Simulation summary

YScB4N6 (Cm) by DFT (r2SCAN) => density 4.344 g/cm³, mean distance to the nearest neighbour 1.680 Å, lattice constant a 5.009 Å, lattice constant b 8.958 Å, lattice constant c 4.449 Å, β of the conventional cell 90.23 °